When the reaction [C2H3O2]* + HfCl4 → Cl* + [C2H3O2]HfCl3* at a full inhibitor layer of acetic acid (bound by AcOH + OH* → C2H3O2* + H2O; 4.1 per nm²), less one molecule per cell, on native oxide of molybdenum, modeled as amorphous MoO3 with 4.1 OH per nm² (1.46 nm² cell) is calculated with rev-vdW-DF2//r2SCAN+rVV10 (remark: not checked against measurements; a structure isn't fully relaxed; one patch of a glass that a learned potential made; other bonds change too; the reference layer relaxed to a lower form), the reaction energy (from the separated reactants to the adsorbed products) is -1.11 eV.
When the reaction Ru(EtCp)(dmpd)* + H* → Ru(EtCp)* + Hdmpd* on Ru(10-15) (Hdmpd: 2,4-dimethyl-1,3-pentadiene, dmpd: 2,4-dimethylpentadienyl) is calculated with RPBE//rev-vdW-DF2 (remark: this method puts whole depositions too far uphill), the reaction energy (each species adsorbed separately) is -1.59 eV.